Computed values

## AlRbH2 (Cmcm, No. 63), (010) slab
r2SCAN+rVV10 results
electron affinity (semilocal DFT): 1.03 eV
ionisation energy I at the semilocal level: 2.26 eV

## Ga3NbZr4 (I4/mcm, No. 140)
r2SCAN results
formation energy: -0.6 eV per atom

## TaCr3Cu2S8 (R-3m, No. 166)
HSE06 results
theoretical direct gap Eg^dir: 0.51 eV

## HfMgO3 (R3c, No. 161)
HSE06 results
theoretical energy band gap: 7.0 eV

## La2ReO5 (I4/m)
r2SCAN results
net spin moment: 0.0 μ_B/atom

## CrB-type AlZr, (021) slab
r2SCAN results
γ_surf: 1.9 J/m^2

## β-TeO2 (Pbca), (001) surface
HSE06, as a correction to r2SCAN+rVV10 results
HSE06 ionisation potential (IP) for the lowest-energy facet: 6.34 eV
electron affinity χ calculated with HSE06: 3.00 eV

## LiNa3 (Immm, No. 71), (011) slab
r2SCAN results
E_vac − EF: 2.6 eV

## Nb2TaC2 (Immm, No. 71)
r2SCAN results
rigidity modulus: 138 GPa
modulus of elasticity: 348 GPa

## AgCuCa2 (Amm2, No. 38), neutral vacant copper site
r2SCAN results
change in total supercell magnetisation on introducing a vacancy: 0.00 Bohr magnetons

## Cr2Ti3Ge3 (P6_3/mcm, No. 193), no spin
r2SCAN+rVV10 results
D_calc: 6.78 g/cm3
cohesion energy: 4.76 eV per atom
density of states at the Fermi level: 0.539 per eV per atom

## NbYbSr2O6 (P2_1/c, No. 14)
r2SCAN+rVV10 results
formation energy: -3.4 eV per atom

## Ag8BiRh7S16 (Cm)
r2SCANh results
lowest optical phonon frequency at Γ: 22 cm^-1
highest Γ-point phonon frequency without LO–TO splitting: 407 cm^-1

## Co5Sc6 (Immm, No. 71), (001) slab
r2SCAN results
E_vac − EF: 3.3 eV

## Tc3Si (P4/mmm, No. 123)
r2SCAN results
rigidity modulus: 135 GPa
modulus of elasticity: 351 GPa

## K2ZnGeH2S4 (P-1, No. 2)
HSE06 results
theoretical direct gap Eg^dir: 4.12 eV
theoretical band gap with SOC: 4.11 eV